First-principles data

| formula | case | functional | remark | HR factor, q = +2, starting at the q = +1 geometry | effective phonon energy at charge +2, +2/+1 configuration coordinate [meV] | HR factor, q = +1, starting at the q = +2 geometry | effective phonon energy at charge +1, +2/+1 configuration coordinate [meV] |
|---|---|---|---|---|---|---|---|
| alpha-quartz SiO2 | C in an interstitial position, total spin moment of 0 μB in the +2 charge state and 1 μB in the +1 charge state | r2SCAN | the same atoms are lower as another defect; a lower electronic state was found; one charge is never the lowest (negative U); one vibration describes it poorly; such values missed their lab check | 54 | 57 | 45 | 49 |